First-principles data

## SiH3SiH2SiH2_ad → SiH3SiH2_ad + SiH2_ad on NiSi(010) (Ni/Si-term., b < a < c)
rev-vdW-DF2 results
remark: this method missed its lab check; an adsorbate has partly split; the barrier may be far too high, as the path may not begin at the reactant's lowest pose
barrier height from the adsorbed reactant to the transition state: 0.71 eV

## ordered AlSb0.125As0.875 (F-43m, #216), nitrogen at the antimony position, ordered phase of the alloy
DFT-HSE06 results
sole stable charge state: 0.00 e

## H-covered Ge(110) surface, apart from the reacting sites, reaction I* + H* → HI(g) (recombinative desorption) at two bonded surface atoms (Ge-I and Sn-H), surface supercell of 1.36 nm²
transition-state theory on HSE06-D3(BJ)//r2SCAN+rVV10 results
remark: r2SCAN+rVV10 missed its lab check on barriers; the products lie above the transition state
lg(k/s⁻¹) at 300 °C: -1.1
lg(k/s⁻¹) at 400 °C: 1.0
lg(k/s⁻¹) at 500 °C: 2.5

## reaction Co(acac)2(g) + 8 O2(g) → Co(s) + 10 CO2(g) + 7 H2(g), acac: acetylacetonate
rev-vdW-DF2 results
remark: this method missed its lab check, putting depositions too far uphill
reaction energy (electronic): -30.35 eV
free energy of reaction, ΔG_r, at 200 °C and a partial pressure of 1 bar for each gas: -36.04 eV
free energy of reaction, ΔG_r, at 300 °C and a partial pressure of 1 bar for each gas: -36.99 eV
free energy of reaction, ΔG_r, at 400 °C and a partial pressure of 1 bar for each gas: -37.95 eV

## cubic Y2O3 (Ia-3), Si on Y's site next to Zr on Y's site, in its lowest form at each charge
DFT-r2SCAN results
remark: the pair may not be bound; not checked against measurements
trace of the relaxation volume tensor for q = +2, E_F at the VBM: -18.7 Å^3
relaxation volume at charge +2, Fermi level at the bottom of the conduction band: -10.0 Å^3
lowest (most negative or least positive) strain derivative of the formation energy among defect orientations, (001) biaxial tension, charge state +2, Fermi level at the valence band maximum: 126 meV/%
upper bound over defect orientations of the formation energy change per unit tensile biaxial strain in the (001) plane, charge +2, Fermi level at VBM: 197 meV/%
dE_f/dε for uniaxial stress ∥ [110] (ε > 0 in tension, q = +2, E_F = E_VBM, min. over orientations): 20 meV/%
formation energy change per unit tensile strain under [110] uniaxial stress, highest value over orientations, q = +2, E_F at the valence band maximum: 93 meV/%

## clean W(110) surface, C atom (in CO; bonded to O, and to 4 W of the surface) of the adsorbed product of the step W(CO)5* → W(CO)4* + CO* (earlier: W(CO)6 dissociates at its bond to CO), 0.88 nm⁻² coverage
r2SCAN+rVV10 results
remark: the product may have lower forms
interatomic distance between bonded C and O atoms: 1.25 angstrom
min. C-W bond length (to surface): 1.98 angstrom
d_max(C–W) to the surface: 2.75 angstrom
height h above the top non-H atom of the adsorbate-free slab: 1.5 angstrom

## Si2H6 adsorbed on fluorinated rutile TiO2(110), with 5.2 terminal F and 5.2 bridging F per nm², coverage 0.87 per nm², intact
HSE06-D3//r2SCAN+rVV10 results
remark: not checked against measurements; depends on the slab's thickness; the surface is metastable, as it has a lower form; at best metastable, as a reacted form is lower in r2SCAN+rVV10
adsorption energy E_ads (negative = exothermic): -0.40 eV

## Be/Ti co-doped rocksalt GaN with 16.7% Be and 16.7% Ti on the cation sites, 0 GPa, Ga32Be8Ti8N48 quasirandom supercell, single configuration
DFT-PBEsol results
remark: not checked against measurements
a: 4.209 angstrom

## gaseous SiF(NMe2)2, name: bis(dimethylamido)fluorosilicon
binary-encounter-Bethe (BEB) theory on G0W0 levels//ωB97X-D3(BJ) results
remark: not checked against measurements
total electron-impact ionization cross section Q_ion(8 eV): 0.0387 Å²
total electron-impact ionization cross section Q_ion(10 eV): 0.505 Å²
total electron-impact ionization cross section Q_ion(12 eV): 1.29 Å²
total electron-impact ionization cross section Q_ion(15 eV): 2.91 Å²
total electron-impact ionization cross section Q_ion(20 eV): 7.29 Å²
total electron-impact ionization cross section Q_ion(30 eV): 14.0 Å²

## wurtzite ZnO with Li on 8.33% of the cation sites and Y on 8.33% of the cation sites, stress-free, one quasi-random Zn40Li4Y4O48 cell, single domain
DFT-r2SCAN results
remark: not checked against measurements
33 component of the piezoelectric stress tensor e: 1.61 C m⁻²
31 component of the piezoelectric stress tensor e: -0.76 C m⁻²
15 component of the piezoelectric stress tensor e: -0.51 C m⁻²
effective piezoelectric stress coefficient e31,f of a clamped film: -1.75 C m⁻²

## amorphous In-Ga-O with In:Ga = 2:1, O atom (bonded to 2 In and 2 Ga at 1.87 to 2.47 Å), melt-quench model no. 3, without defects
r2SCAN with semicore states results
remark: such values missed their lab check; a learned potential made the glass; the sign means little, as η is near 1
¹⁷O quadrupolar coupling constant C_Q: 3.41 MHz

## α-Ga2O3 (R-3c) doped with Ta on 1.56% of the Ga sites (6.5×10²⁰ cm⁻³), neutral dopants repeated periodically, r2SCAN lattice constants of the undoped host, site symmetry 1, SOC neglected
DFT-r2SCAN results
remark: not checked against measurements; another form is close in energy, and other methods may prefer it
band centre of the lowest spin-majority Ta d band within the conduction band, measured from the valence band maximum: 4.02 eV
E_d,min − E_V for the lowest majority-spin Ta d level in the conduction band: 4.02 eV
maximum energy of the lowest majority-spin Ta d-like conduction-band resonance above E_VBM: 4.02 eV
occupation of the lowest conduction-band Ta d level in the majority spin channel: 100 %
Ta character of the lowest majority spin Ta d-derived conduction-band level: 75 %

## GaN(0001) with an F to top-Ga ratio of 3:4, recoil ejection of F from the surface, single trajectory, F bonded to 2 Ga atoms of the slab and 0.50 Å lower than the highest atom, given 6.17 eV of kinetic energy along the outward normal, 1.05 nm² supercell, T = 0 K
r2SCAN molecular dynamics results
potential energy gained by the system at time 6.99 fs: 0.95 eV
potential energy gained by the system at time 14.96 fs: 2.48 eV
potential energy gained by the system at time 22.93 fs: 3.56 eV
potential energy gained by the system at time 34.74 fs: 4.48 eV
potential energy gained by the system at time 49.34 fs: 4.85 eV

## amorphous In-Zn-O with In:Zn = 5:1, Zn atom (bonded to 4 O; 3.84 Å from the defect) at an O vacancy holding one H (charge +1; as H on metal; the missing O was bonded to 3 In and 1 Zn; nearest metals In at 2.1 Å, In at 2.2 Å, In at 2.6 Å, Zn at 3.3 Å and In at 3.4 Å)
HSE06 on r2SCAN geometries results
remark: such values missed their lab check; a learned potential made the glass
⁶⁷Zn NMR quadrupolar coupling parameter C_Q: 25.1 MHz

## rock salt AlN with Sr on 12.5% of the cation sites and Hf on 12.5% of the cation sites, stress-free, one quasi-random Al36Sr6Hf6N48 cell
HSE06 on r2SCAN+rVV10 geometries results
remark: the same calculation in r2SCAN+rVV10 missed its lab check
ΔE vs. wurtzite (B4): 342.1 meV per formula unit

## W2N (I41/amd, #141), unsupported 0.64-nm-thick nanosheet with (100) faces, made, 3-layer slab at 300 K, current in the [001] direction
PBEsol on rescaled r2SCAN geometries results
remark: not checked against measurements
ballistic Landauer conductance per width: 4.57 G₀/nm
ballistic conductance per unit cross-sectional area: 0.552 ×10¹⁵ S/m²
ballistic conductance per unit area relative to bulk: 0.741
electrical conductivity normalized to the bulk value for the same constant relaxation time: 0.509

## F-doped α-Ga2O3 (R-3c) with 4.17% of the O sites substituted (2.6×10²¹ cm⁻³), periodic charge-neutral doping, pristine r2SCAN lattice constants
DFT-r2SCAN results
remark: not checked against measurements
spin-orbit correction to the Fermi energy measured from the conduction band minimum of the undoped host with rigid bands at the same electron density: 0.000 eV

## aqueous oxidation of the Ge-Si bond of Ge(OH)-Si at a corner of a ten-atom cage cut from silicon and capped with H, as on a (111) face, with Si elsewhere (a cluster model of SiGe) by peracetic acid, 3 additional explicit water molecules, 1 M etchant, stepwise oxidation, alternative to the lowest pathway found
ωB97M-V/SMD//B3LYP-D4 results
remark: this method missed its lab check; ωB97M-V's barriers for Ge and SiGe are far above those from measured etch rates
ΔG‡(25 °C, largest rise from reactants or any earlier minimum): 78.9 kJ/mol

## InAlP2 (P-4m2) with Cd on 3.12% of the In sites (3.4×10²⁰ cm⁻³), ordered alloy, periodic array of neutral dopants, at the undoped r2SCAN lattice, no spin-orbit coupling
LAK on r2SCAN geometries results
remark: the same calculation in HSE06 missed its lab check
hole optical mass from rigid-band filling of the pure host to the same carrier concentration: 0.636 m₀
unscreened plasma energy of the undoped host in the rigid-band approximation at the same hole concentration: 0.859 eV

## HfN (100) surface, bare before adsorption, with 14.7 × 10¹⁴ F atoms/cm² adsorbed, removal of one surface atom as HfF4(g), cell area 0.81 nm²
RPBE//r2SCAN+rVV10 results
remark: not checked against measurements; a rebuilt layer, which a real surface needn't reach; an upper bound; r2SCAN+rVV10's magnetism here may be an artefact
energy cost of removal at the easiest site found, with any ligands abstracted from the surface: 0.53 eV

## amorphous In-Zn-O with In:Zn = 2:1, H atom (neighbours In at 1.90 Å (which has 3 O), In at 2.00 Å (5 O); nearest O at 2.80 and 2.85 Å) at an O vacancy holding one H (charge 0; as H on metal; the missing O was bonded to 3 In; nearest metals In at 1.8 Å, In at 2.3 Å, In at 2.3 Å, Zn at 3.1 Å and In at 3.5 Å)
DFT-r2SCAN results
remark: a learned potential made the glass; it may ionize in a larger cell; this form is never the stable one in HSE06
s-orbital spin population in the atom's PAW sphere: 0.058 electrons

## amorphous InGaZnO4 with a surface OH density of 6.9 nm⁻², band of the antisymmetric C-H stretch of CH3 bonded to C (mixed with the antisymmetric C-H stretch of CH2 bonded to C and Zn; 3 modes per cell) at the reacting site before the step O-H* + O-ZnEt* → (O)2Zn* + C2H6 (earlier: ZnEt2 binds at O-H and loses Et as C2H6), simulation cell of 1.2 nm²
r2SCAN+rVV10 results
remark: one small patch, and a learned potential made the glass
average bond length for the stretching mode: 1.095 angstrom
Cartesian force constant of the bonded pair projected onto the bond axis: 29.1 eV/Å²
relative weight of the specified vibration in the band: 65 %

## CdTe, osmium at the cadmium position, overall spin moment 1 μB when the defect charge is +1, 2 μB when it is 0
DD-r2SCAN results
remark: the spin is unsure; such values missed their lab check
emission bandwidth at 0 K for electron capture by a center of charge +1: 0.09 eV
emission linewidth at 0 K for hole capture by the 0 charge state: 0.10 eV

## a-Ga2O3, Ga atom (bonded to 4 O; 3.40 Å from the defect) at interstitial H (charge -1; as a hydroxyl; nearest metals Ga at 2.4 Å, Ga at 2.6 Å, Ga at 2.8 Å, Ga at 2.8 Å and Ga at 2.9 Å)
LAK on r2SCAN geometries results
remark: such values missed their lab check; a learned potential made the glass; metals trap two of the electrons
⁷¹Ga quadrupole coupling C_Q (eQV_zz/h): -17.6 MHz